When CH3CH2CH2* → CH3CH2CH* + H* on Ir(100) is calculated with r2SCAN+rVV10//rev-vdW-DF2 (remark: not checked against measurements), the reaction energy relative to isolated adsorbed species, without coadsorbate interactions is -0.61 eV. We ran ωB97M-V//ωB97X-D3(BJ) on the gas-phase formation of Al(C2H5)2Cl and Si(CH2CH3)(CH3)3 from Al(C2H5)3 and SiCl(CH3)3 via ligand exchange (remark: not checked against measurements) and found that its singlet TS enthalpy relative to isolated reactants (T = 298 K) is 77.8 kJ/mol. We ran HSE06 on Bi on Ge's site next to S on Ge's site in diamond-cubic Ge [Fd-3m] (at the measured lattice, charge +1, C3v symmetry) and found that its average S–Ge bond length (3 bonds of the defect S, 64-site supercell, single k-point) is 2.398 Å. We ran PBEsol on HSE06 geometries on Ta on the Al site in alpha-Al2O3 [R-3c, rhombohedral] (charge 0, spin 1, about C3 symmetry, nucleus: O with 4 Al at 1.86 to 2.00 Å, 3.22 Å from the atom with the most spin, mean of 3 alike) and found that its isotropic hyperfine interaction with the oxygen-17 nucleus is -1.55 MHz, its ¹⁷O anisotropic HFCC A_aniso (A∥ = A_iso + 2A_aniso) is -0.55 MHz, its oxygen-17 quadrupole coupling constant (QCC) is 2.17 MHz and its Voronoi spin population of the atom is 0.013 electrons. When the complex formed by an interstitial F atom and In on the Ga site in α-GaN (charge 0, spin 1/2, about C1 symmetry) is calculated with PBEsol on HSE06 geometries (remark: this charge is never the stable one), the total spin population on the F atoms is 0.08 electrons, the total spin population on the Ga atoms is 0.01 electrons, the total spin population on the In atoms is 0.00 electrons and the total spin population on the N atoms is 0.91 electrons. When an O atom (bonded to C and Si, and to Si of the surface) of intact adsorbed SiPh(OMe)3 on dried non-crystalline SiO2 with strained, surface-exposed Si and free OH at an areal density of 1.4 nm⁻² (coverage 0.69 per nm²) is calculated with r2SCAN on r2SCAN+rVV10 geometries (remark: one small patch, and a learned potential made the glass; the surface is metastable, as it has a lower form; at best metastable, as a reacted form is lower), the ground-state q_Bader(O) is -1.44 e, the Q_Bader of O (final state, incl. core-hole charge) is -0.85 e and the ΔN_Bader of the adsorbate (core-hole state minus ground state, overestimates charge transfer) is 0.12. We ran harmonic transition-state theory on optB88-vdW//rev-vdW-DF2 on the reaction Ru(CH2CHCHCH2)(PhEt)* → Ru(CH2CHCCH2)(PhEt)* + H* on Ru(10-15) precovered with 5.9 NH per nm² (1.69 nm² cell, PhEt: ethylbenzene) (remark: the same calculation in rev-vdW-DF2 missed its lab check on clean surfaces' barriers; the layer rearranges into a higher form than its reference, and a lower one may exist; the search may have missed a lower arrangement of the layer; may be too fast, as any rise to the separated fragments isn't counted) and found that its log10(kf/s⁻¹) at 200 °C is -3.4, its log10(kf/s⁻¹) at 300 °C is -0.4, its log10(kf/s⁻¹) at 400 °C is 1.7 and its log10 of the probability of reaction per impinging gas molecule at 300 °C, provided the layer does not block it is 0.0. When an O atom (bonded to 2 In and 2 Zn; 3.72 Å from the defect) at an O vacancy holding one H (charge +1; as H on metal; the missing O was bonded to 5 Zn; nearest metals Zn at 1.9 Å, Zn at 2.0 Å, Zn at 2.1 Å, Zn at 2.4 Å and Zn at 2.5 Å) in amorphous indium-zinc oxide (1:2 In:Zn) is calculated with HSE06 on r2SCAN geometries (remark: such values missed their lab check; a learned potential made the glass), the ¹⁷O NMR quadrupolar coupling parameter C_Q is -2.30 MHz. When the reaction MoCp(CO)2(NO)* → Mo(CO)2(NO)* + (Cp)* on Mo(321) precovered with 10.8 H per nm² (1.67 nm² cell) is calculated with harmonic transition-state theory on rev-vdW-DF2 (remark: this method missed its lab check on clean surfaces' barriers; the barrier may be far too high, as the path may not begin at the reactant's lowest pose; only an estimate, as no saddle converged; may be too fast, as any rise to the separated fragments isn't counted), the log10 of the probability of reaction per impinging gas molecule at 300 °C, provided the layer does not block it is 0.0. When an unsupported 2.93-nm-thick nanosheet with (010) faces, made of TiSi2 [Cmcm, orthorhombic] (21 atomic layers, both faces Si-terminated and cut 1.99 Å above the next Ti layer, 300 K, current along [001]) is calculated with RPBE on rescaled r2SCAN geometries (remark: not checked against measurements), the ballistic conductance per unit width is 16.4 G₀/nm, the area-normalized ballistic conductance is 0.428 ×10¹⁵ S/m², the ballistic conductance per unit area normalised by its bulk value is 1.17 and the conductivity relative to bulk at the same constant relaxation time is 1.06. We ran r2SCAN ΔSCF on an In atom (neighbours O at 2.06, 2.18 and 2.18 Å; H at 1.71 Å; nearest metal In at 3.39 Å; 1.71 Å from the defect) at interstitial H (charge -1; as H on metal; nearest metals In at 1.7 Å, In at 2.5 Å, In at 3.1 Å, In at 3.3 Å and In at 3.4 Å) in amorphous indium-zinc oxide (5:1 In:Zn) (remark: not checked against measurements; a learned potential made the glass; usually not the lowest form at this charge; includes a lasting rearrangement of the glass; without the cell's charged background, about 0.2 eV higher per unit of positive charge) and found that its EB(In 3d) − ⟨EB(In 3d, defect-free film)⟩ is -0.06 eV. When an interstitial N atom in B4 ZnO (charge +1, 2 unpaired electrons, no free-carrier scattering, 1e20 defects/cm³) is calculated with HSE06 (partly with r2SCAN force constants) + T-matrix and Boltzmann transport (remark: the same calculation in r2SCAN missed its lab check on dopants that give free carriers; the defect's scattering is probably a little low; leaves out scattering by the defect's spin or reorientation; from a small supercell, whose images affect the defect strongly), the mean defect-induced phonon scattering rate at 1.5 THz is 1.4 ns⁻¹, the mean defect-induced phonon scattering rate at 2 THz is 7.6 ns⁻¹, the mean defect-induced phonon scattering rate at 3 THz is 64 ns⁻¹ and the mean defect-induced phonon scattering rate at 4 THz is 58 ns⁻¹.